Computed values

## Pb6S2SeTe3 (#12), -0.75% (001) biaxial strain
MN12-SX results
calculated smallest valence-to-conduction band gap at the same k-point: 1.316 eV
median photon energy hν for optical transitions: 3.079 eV

## RhIn3 (#63)
r2SCAN-L results
density of electronic states g(E) within roughly 0.2 eV on either side of the Fermi level: 0.348 states/eV per atom